Simulation summary

Crystal & Space group & System & Method & Remark & Result \\
\hline
BaLaAl2Ge2 & P-3m1 & neutral La vacancy, 54-atom cell & HISS & - & electronic density of states near the Fermi level (within about 0.4 eV) 0.370 states/eV per atom \\
monoclinic Mg$_3$Pb$_4$S$_3$Se$_4$ & No. 8 & Sb$_{Se}$ (site 4 of 4), 1 in every 12 substituted & r²SCAN & doubtful: the moment doesn't fit the electron count, so bands are partly filled on this k-mesh & net spin magnetization integrated over the cell 0.556 μ_B; largest local magnetic moment (spin contribution) 0.132 μ_B \\
hexagonal Mg$_4$IrPtSi$_2$(11$\bar{2}$0) slab & No. 187 & 6.3 Å thick layer & LDA & - & electronic density of states near the Fermi level (within about 0.2 eV) 0.440 states/eV per atom \\
hexagonal WTe$_2$ & No. 187 & two-dimensional structure, 1L & r²SCAN & - & hole effective mass (harmonic mean over directions) 0.391 m0 \\
rhombohedral Hf$_3$NbMo$_2$N$_6$ & No. 146 & Zr$_{Hf}$ (site 3 of 3), 1 in every 12 substituted & r2SCAN+D3(BJ) & - & electronic density of states near the Fermi level (within about 0.4 eV) 0.265 states/eV per atom \\
trigonal VPt$_3$S$_8$ & No. 164 & Nb$_{Pt}$ (site 1 of 2), 1 in every 9 substituted & rVV10 & - & substitutional energy -0.82 eV \\
hexagonal Li$_3$Sb & No. 194 & v$_{Li}^{0}$ (11-fold site), in-plane strain: +2.4% biaxial, plane: (0001), cell size: 24 atoms, μ_Sb at the Sb-rich limit & WC & doubtful: it includes the strain energy of another functional's geometry & defect formation energy 0.85 eV \\
orthorhombic ScTiCu$_4$Al$_2$ & No. 70 & v$_{Cu}^{0}$, 32 atoms/cell & HSE & - & electronic density of states near the Fermi level (within about 0.4 eV) 0.243 states/eV per atom \\
rhombohedral RhBiS$_2$ & No. 166 & - & GGA-PBEsol & - & electronic density of states near the Fermi level (within about 0.4 eV) 0.255 states/eV per atom; Voigt–Reuss–Hill shear modulus 21.73 GPa; VRH-averaged elastic modulus E 60.55 GPa; elastic constant C$_{11}$ 143.3 GPa; elastic constant C$_{12}$ 66.83 GPa; elastic constant C$_{13}$ 58.17 GPa \\
orthorhombic InPd$_4$Sb$_3$(010) slab & No. 44 & 11.2 Å thick layer & LDA & - & electronic density of states near the Fermi level (within about 0.2 eV) 0.651 states/eV per atom \\
orthorhombic LaSn(001) slab & No. 63 & 8.8 Å thick layer & r2SCAN+SOC & - & theoretical band-gap energy 0.00 eV \\
orthorhombic Y$_6$Rh$_5$Pd & No. 65 & - & GGA-PBEsol & without LO-TO splitting & maximum zone-center phonon frequency (no LO-TO splitting) 210 cm^-1 \\
tetragonal MgPt$_2$Ni & No. 123 & O$_{i}^{0}$, 32 atoms/cell & r²SCAN & - & electronic density of states near the Fermi level (within about 0.4 eV) 0.637 states/eV per atom; electron spin polarization in an energy window around E$_F$ -42.97 %; net spin magnetization integrated over the cell 8.583 μ_B; largest local magnetic moment (spin contribution) 0.851 μ_B \\
K2TiWN4 & I-4 & neutral Ti-on-K antisite (site 1 of 2), 40-atom cell & PBEsol+DMFT & - & long-time d-shell moment in the paramagnet (maximum over sites) 1.927 μ_B; largest equal-time local magnetic moment of any d shell 2.055 μ_B \\
Sn5SSe4 & I4/mmm & (001) surface, 14.8 Å film & LDA & - & ionization potential (IP) 4.17 eV \\
tetragonal ZrTi$_3$Mn$_2$ & No. 123 & - & GGA-PBEsol & - & electronic density of states near the Fermi level (within about 0.4 eV) 1.194 states/eV per atom; Voigt–Reuss–Hill shear modulus 41.69 GPa; VRH-averaged elastic modulus E 114.1 GPa; elastic constant C$_{11}$ 273.4 GPa; elastic constant C$_{12}$ 98.09 GPa; elastic constant C$_{13}$ 93.38 GPa \\
Ta3Mo4 & R-3m & (0001) surface, 19.5 Å film & HISS & - & theoretical band-gap energy 0.00 eV \\
hexagonal CaSb(10$\bar{1}$0) slab & No. 194 & 8.2 Å thick layer & MS-PBEl & - & electron work function 2.84 eV \\
monoclinic MgBrAt & No. 12 & Al$_{Mg}$, 1 in every 12 substituted & r2SCAN+D3(BJ) & - & net spin magnetization integrated over the cell 1 μ_B; largest local magnetic moment (spin contribution) 0.426 μ_B \\
orthorhombic Fe$_2$NiTe$_2$ & No. 72 & two-dimensional structure, 1L & r2SCAN+rVV10 & - & electron work function 4.33 eV \\
trigonal Y$_2$GeCl$_2$ & No. 164 & - & r2SCAN+rVV10 & - & volume per atom 26.2 Å³ per atom \\
monoclinic InGa$_5$P$_6$ & No. 3 & In$_{Ga}^{0}$ (site 2 of 3), 24-site supercell, all Δμ = 0 relative to the elemental phases & rev-vdW-DF2 & doubtful: it includes the strain energy of another functional's geometry & defect formation energy 0.59 eV \\
tetragonal Cr$_{12}$Ga$_2$Sn & No. 87 & - & LDA & - & electronic density of states near the Fermi level (within about 0.4 eV) 0.690 states/eV per atom \\
monoclinic Co$_3$Ni$_2$ZnSi$_9$ & No. 15 & far configuration & PET-OMAD-S (machine-learned potential) & doubtful: the cell, or its vacuum, may be too small for this result & energy change ΔE on forming the pair from isolated defects 0.346 eV \\
tetragonal La$_2$Pd$_2$Te(100) slab & No. 127 & 3.9 Å thick layer & GGA-PBEsol & - & specific surface energy 1.07 J m-2 \\
SiO2 & P1 & neutral C interstitial, 24-atom cell, O-rich & SevenNet-0 (machine-learned potential) & - & defect formation energy 3.62 eV \\
monoclinic Ge$_2$SeTe & No. 11 & two-dimensional structure, 2-layer & LDA & - & EA 4.13 eV \\
rhombohedral UPt(11$\bar{2}$0) slab & No. 166 & 7.1 Å thick layer & HSE & - & electronic density of states near the Fermi level (within about 0.2 eV) 0.637 states/eV per atom; electron spin polarization in an energy window around E$_F$ -2.04 %; largest local magnetic moment (spin contribution) 2.230 μ_B \\
tetragonal TiW$_4$Si$_{10}$ & No. 139 & - & r²SCAN & - & a 3.204 Å; cell length c 39.48 Å \\
wolframite-type MgWO4 & P2/c & Si substituting for W, 1 in 4 & GGA-PBEsol & - & a 4.623 Å; lattice constant b 5.625 Å; cell length c 4.897 Å; average nearest-neighbor distance at the 6-coordinate dopant site 1.793 Å; change in average atomic volume -2.946 % \\
HfZrPtAu & P4mm & - & GGA-PBEsol & - & electronic density of states near the Fermi level (within about 0.4 eV) 0.704 states/eV per atom; Voigt–Reuss–Hill shear modulus 66.09 GPa; VRH-averaged elastic modulus E 174.0 GPa; elastic constant C$_{11}$ 208.4 GPa; elastic constant C$_{12}$ 134.9 GPa; elastic constant C$_{13}$ 126.2 GPa \\
Y2Ni6B & - & (111) film, about 9 Å thick (on the ordered crystal's own axes) & PBEsol+SOC & - & electron work function 3.77 eV \\